Th-Ni-Al compound ThNiAl (P31m), Ge-for-Al substitution, 1 in 9 by SevenNet-0 (machine-learned potential) => substitutional energy -0.4 eV
ferroelectric LiNbO3, Bi-for-Li substitution, 1 in 8 by AM05 (remark: doubtful: it includes the strain energy of another functional's geometry) => substitutional energy 5.0 eV
beryllium zinc telluride (BeZn3Te4) (P-4m2), Se-for-Te substitution (next to 2 Be and 2 Zn), 1 in 16 by mBEEF (remark: doubtful: it includes the strain energy of another functional's geometry) => substitutional energy -0.3 eV
ordered TaW0.5Mo0.5Se4 (P1), As-for-Se substitution (site 7 of 8), 1 in 16 by r²SCAN+rVV10 => substitutional energy 1.7 eV
barium calcium molybdenum oxide (Ba2CaMoO6) (C2/m), S-for-O substitution (4-fold site), 1 in 18 by r²SCAN+D3(BJ)-ATM => substitutional energy 3.1 eV
ordered Ge0.75Si0.25 (R3m), In-for-Ge substitution (site 1 of 6), 1 in 24 by DFT (PBEsol) => substitutional energy 0.8 eV
rubidium barium bromide (RbBaBr3) (Pmmn), Ca-for-Rb substitution, 1 in 6 by r2SCAN meta-GGA => substitutional energy 1.1 eV
rhodium phosphide (Rh3P2) (C222), Bi-for-P substitution, 1 in 12 by HSE06 hybrid DFT => substitutional energy 1.8 eV
B2 IrAl (Pm-3m), V substituting for Ir, 1 in 16 by HSE06 hybrid DFT => substitutional energy 0.6 eV
barium titanium oxide (BaTiO3) (C2221), Mg-for-Ba substitution (site 1 of 2), 1 in 6 by r2SCAN meta-GGA => substitutional energy 2.4 eV
chalcopyrite MgSiP2, Sn-for-Mg substitution, 1 in 10 by DFT (PBEsol) => substitutional energy 2.4 eV
Sn2Si2Ge3 (Cm), Ga-for-Sn substitution (site 2 of 4), 1 in 12 by r2SCAN meta-GGA => substitutional energy -0.3 eV